First-principles data

| Compound | Space group | Functional | Film extinction coefficient at 193 nm | Film n at 193 nm | Thickness needed to block 193 nm light to OD 3 [nm] |
|---|---|---|---|---|---|
| triclinic Bi1 O4 Pd2 | P-1 | r2SCAN, with independent particles | 1.88 | 1.71 | 57 |